crystal	system	theory	N-H bond distance (most positive H) [Å]	zero-point energy (ZPE) [kJ/mol]	coordination number of In
[In(C₂H₈N₂)₃]³⁺(aq)	octahedral, singlet, ligand bound by 6 amine N; ligand, in any protonation state: ethylenediamine	B3LYP-D4/C-PCM with no outer waters	1.023	908.0	6